crystal & case & theory & shortest Ti-Ni distance from the solute [Å] & shortest Ti-Al distance from the solute [Å] & Hirshfeld magnetic moment of the Ti solute [μB] & Voronoi volume of the Ti solute [Å³] \\
\hline
Ti in place of Ni at the Σ = 7 (321) symmetric tilt grain boundary (tilt axis [-111]) in CsCl-type NiAl & most favorable segregation site, 1 solute per 0.92 nm² & r2SCAN & 2.55 & 2.57 & 0.00 & 14.6 \\